With ωB97M-V/SMD//B3LYP-D4, we obtain for the first intermediate in the aqueous cleavage of the Ge-O bond of Ge(OH)F2-OGe(OH)3 (a cluster model of GeO2) by F⁻ (3 further explicit waters, etchant at 1 mol/L, associative path; at this point: adduct) a Wiberg bond order between the central Ge and the leaving O of 0.73, a central Ge atomic charge (IAO) of 1.85 e and a charge of the departing O atom in the intrinsic atomic orbital basis of -0.94 e.